Computed values

With r2SCAN+rVV10, we obtain for the band of the Si-O stretch of OH bonded to Si (mixed with the motion of the slab's own bonds; bend of OH bonded to Si; the higher in wavenumber of 2 such; 2 modes per cell) at the reacting site after the step O-MoCl4* + N2H4 → O-MoCl3(NHNH2)* + HCl (earlier: MoCl5 binds at O-H and loses Cl as HCl) on alpha-cristobalite SiO2 (101) surface carrying 4.9 × 10¹⁴ single silanols/cm² (1.6 nm² cell) (remark: not checked against measurements; the product may have lower forms) an infrared intensity (per cell, field normal to the surface) of 150 km/mol.
Calculations on the aqueous cleavage of the Mo-O bond of MoO2(OH)-OMoO2OH (a cluster model of MoO3) by water (6 further explicit waters, in pure water, hydrolysis) with ωB97M-V/SMD//B3LYP-D4 (remark: this method missed its lab check; the metal has fewer neighbors than in many solids, so may react far more easily than its film; the metal may hold too few waters; ωB97M-V's barriers on metals are below measured ones; forms with a further bridge, which can be much lower, were left out) yield a Gibbs energy barrier at 25 °C (largest rise from the reactants or any minimum reached first) of 48.8 kJ/mol and a log10 of the Eyring rate per bond in s⁻¹ (25 °C, in pure water) of 4.2.
With G0W0@ωB97X-D3(BJ)//ωB97X-D3(BJ), we obtain for gaseous PbOF (name: fluorooxolead) (remark: not checked against measurements) a binding energy of occupied level 7 (counted from the highest, with levels of like energy grouped) of 13.3 eV, a binding energy of occupied level 8 (counted from the highest, with levels of like energy grouped) of 13.9 eV, a binding energy of occupied level 9 (counted from the highest, with levels of like energy grouped) of 17.0 eV, a binding energy of occupied level 10 (counted from the highest, with levels of like energy grouped) of 26.9 eV, a binding energy of occupied level 11 (counted from the highest, with levels of like energy grouped) of 29.2 eV and a binding energy of occupied level 12 (counted from the highest, with levels of like energy grouped) of 34.1 eV.
With r2SCAN, we obtain for the Cr interstitial in cubic TiN in Fm-3m, #225 (remark: not checked against measurements) a solution energy (against bulk Cr) of 7.95 eV.
With rev-vdW-DF2, we obtain for the reaction TiBr4* → TiBr3* + Br* on Al-terminated Al3Ti(110) precovered with 17.1 Al per nm² (1.4 nm² cell) (remark: this method missed its lab check on clean surfaces' barriers; DFT didn't follow the whole path) an activation barrier from the adsorbed reactant of 0.05 eV and an energy of the transition state relative to the gas-phase reactant of -0.63 eV.
Calculations on Os on Hf's site in monoclinic HfO2 in P21/c (charge +1, spin 3/2, about C1 symmetry, nucleus: O with 1 Os at 1.94 Å and 2 Hf at 2.11 Å, 1.94 Å from the atom with the most spin) with PBEsol on HSE06 geometries yield an isotropic ¹⁷O hyperfine coupling a of -2.29 MHz, an axial ¹⁷O hyperfine coupling b (A∥ = a + 2b) of -4.10 MHz, a quadrupole coupling eQVzz/h of ¹⁷O of -3.70 MHz and a net spin on the atom (in its Voronoi cell) of 0.126 electrons.
Calculations on the tetragonal P42/nmc phase of ZrO2 with 3.12% of the O sublattice left vacant without charge compensation (clamped to the polar phase's (001) plane at -2% biaxial strain, in its own lowest orientation, Zr32O62 cell) with r2SCAN+rVV10 (remark: this method missed its lab check) yield an energy relative to the polar Pca21 film of 5.8 meV per formula unit.
With TASK, we obtain for Ti replacing Al near the interface of an amorphous Al2O3 layer on amorphous InGaZnO4 (1.3 Å into the amorphous Al2O3 from interface 1) (remark: one site in one model; one charge is only metastable; the same calculation in HSE06 missed its lab check) a transition level above valence band of amorphous InGaZnO4 (+1/0) of 2.86 eV.